* Ti4MoN5 in R-3m, rhombohedral, +3% uniaxial deformation along [0001]: r²SCAN density of states N(E) averaged over approximately E_F ± 0.2 eV 0.421 states/eV per atom
* MnAl3N in P4/mmm, tetragonal: GGA-PBEsol density of states N(E) averaged over approximately E_F ± 0.2 eV 0.505 states/eV per atom, spin polarization P close to the Fermi level -18.75 %, maximum atom-resolved spin moment 2.674 μ_B
* Fe2Co3Ni in P3m1, trigonal, ε_biax = +1.5% in the (11-20) plane: LDA density of states N(E) averaged over approximately E_F ± 0.2 eV 1.202 states/eV per atom, spin polarization P close to the Fermi level -63.04 %, maximum atom-resolved spin moment 2.494 μ_B
* VMoS3Se in P3m1, trigonal: r²SCAN+rVV10 density of states N(E) averaged over approximately E_F ± 0.2 eV 0.092 states/eV per atom, spin polarization P close to the Fermi level -47.88 %, maximum atom-resolved spin moment 0.989 μ_B
* B2 LiHg: GGA-PBE density of states N(E) averaged over approximately E_F ± 0.2 eV 0.313 states/eV per atom, average v_F 11.61 10⁵ m/s, G_VRH 17.59 GPa, Hill-averaged Young's modulus 44.76 GPa, elastic tensor component C11 46.91 GPa, elastic tensor component C12 25.76 GPa
* RuIrSi4 in P4/mmm, tetragonal, fixed RuCoSi4 cell: GGA-PBEsol density of states N(E) averaged over approximately E_F ± 0.2 eV 0.557 states/eV per atom
* B2 ScCu in Pm-3m, cubic: r²SCAN density of states N(E) averaged over approximately E_F ± 0.2 eV 0.633 states/eV per atom, average v_F 5.439 10⁵ m/s, G_VRH 43.90 GPa, Hill-averaged Young's modulus 114.3 GPa, elastic tensor component C11 142.7 GPa, elastic tensor component C12 73.09 GPa
* bcc molybdenum, at 10 gigapascals: GGA-PBE density of states N(E) averaged over approximately E_F ± 0.2 eV 0.612 states/eV per atom, average v_F 8.128 10⁵ m/s
* AgAu2Sn in F-43m, cubic: GGA-PBE density of states N(E) averaged over approximately E_F ± 0.2 eV 0.276 states/eV per atom, average v_F 9.365 10⁵ m/s
* MgFeO3 in R-3, rhombohedral, +2% uniaxial deformation along [0001]: GGA-PBEsol density of states N(E) averaged over approximately E_F ± 0.2 eV 0.567 states/eV per atom, spin polarization P close to the Fermi level -100 %, maximum atom-resolved spin moment 1.589 μ_B, total energy per atom referenced to zero strain 2.456 meV/atom, uniaxial stress σ (positive in tension) 4.227 GPa
* rock-salt hafnium nitride in Fm-3m, cubic: GGA-PBEsol density of states N(E) averaged over approximately E_F ± 0.2 eV 0.315 states/eV per atom, average v_F 10.61 10⁵ m/s
* CuInAg in I4mm, tetragonal: rSCAN density of states N(E) averaged over approximately E_F ± 0.2 eV 0.248 states/eV per atom
* SnTiN2 in R-3m, rhombohedral, at 5 gigapascals: GGA-PBE density of states N(E) averaged over approximately E_F ± 0.2 eV 0.172 states/eV per atom, average v_F 2.780 10⁵ m/s
* rock-salt vanadium carbide: LDA density of states N(E) averaged over approximately E_F ± 0.2 eV 0.530 states/eV per atom, average v_F 4.923 10⁵ m/s
* CaTaNb2O6 in Amm2, orthorhombic: GGA-PBE density of states N(E) averaged over approximately E_F ± 0.2 eV 0.320 states/eV per atom
* Hf5CN4 in R-3m, rhombohedral, ε_biax = -3.6% in the (0001) plane: WC density of states N(E) averaged over approximately E_F ± 0.2 eV 0.261 states/eV per atom
* sodium ferrite in R-3m, rhombohedral, -0.8% uniaxial deformation along [0001]: LDA density of states N(E) averaged over approximately E_F ± 0.2 eV 0.855 states/eV per atom, average v_F 0.531 10⁵ m/s, spin polarization P close to the Fermi level -100 %, maximum atom-resolved spin moment 0.845 μ_B, total energy per atom referenced to zero strain 0.347 meV/atom, uniaxial stress σ (positive in tension) -1.671 GPa; vs lab value: unstrained NaFeO2 (β, Pna21): ordered moment 4.2 μB (for Fe, 290 K)
* K2WAgI6 in Fm-3m, on the lattice of K2WAgBr6: GGA-PBEsol density of states N(E) averaged over approximately E_F ± 0.2 eV 0.722 states/eV per atom
* HfTi2NiSi4 in Pm: SCAN density of states N(E) averaged over approximately E_F ± 0.2 eV 0.527 states/eV per atom
* ordered Ta0.25Nb0.75N in Pmm2, orthorhombic, ε_biax = -0.5% in the (001) plane: AM05 density of states N(E) averaged over approximately E_F ± 0.2 eV 0.194 states/eV per atom
* Nb6BiSb in Pm-3, cubic: LDA (remark: doubtful) density of states N(E) averaged over approximately E_F ± 0.2 eV 0.444 states/eV per atom
* Sn2GeTe4Se2, sheet: GGA-PBEsol density of states N(E) averaged over approximately E_F ± 0.2 eV 0.387 states/eV per atom
* Pt2Ge in P63/mmc, hexagonal, at 1.5 gigapascals: revPBE density of states N(E) averaged over approximately E_F ± 0.2 eV 0.538 states/eV per atom
* Ag2CuSn in Pmm2, orthorhombic: GGA-PBE density of states N(E) averaged over approximately E_F ± 0.2 eV 0.287 states/eV per atom
* ZrAl2Sn in Pmm2, orthorhombic: LDA density of states N(E) averaged over approximately E_F ± 0.2 eV 0.418 states/eV per atom
* Zr4AgCu in C2/m, monoclinic, under uniaxial strain of +2.25% in the [010] direction, other dimensions fixed: r²SCAN density of states N(E) averaged over approximately E_F ± 0.2 eV 0.612 states/eV per atom, total energy per atom referenced to zero strain 5.159 meV/atom, uniaxial stress σ (positive in tension) 3.624 GPa
* lanthanum diiodide, isolated sheet: LDA density of states N(E) averaged over approximately E_F ± 0.2 eV 0.370 states/eV per atom
* Zr2Ag in I4/mmm, tetragonal: GGA-PBE density of states N(E) averaged over approximately E_F ± 0.2 eV 0.629 states/eV per atom, average v_F 4.060 10⁵ m/s
* ordered In0.2Al0.8 in I4/mmm, tetragonal: r²SCAN density of states N(E) averaged over approximately E_F ± 0.2 eV 0.400 states/eV per atom
* ordered SnS0.25Se0.25Te0.5 in Pm, monoclinic, fixed Cd4SSeTe2 cell: rev-vdW-DF2 (remark: doubtful) density of states N(E) averaged over approximately E_F ± 0.2 eV 0.103 states/eV per atom
* La2ScTa in Pmm2, orthorhombic: vdW-DF-cx density of states N(E) averaged over approximately E_F ± 0.2 eV 1.327 states/eV per atom
* TaNiAl2 in I4/mmm, at 6 GPa: LDA density of states N(E) averaged over approximately E_F ± 0.2 eV 0.770 states/eV per atom, average v_F 2.792 10⁵ m/s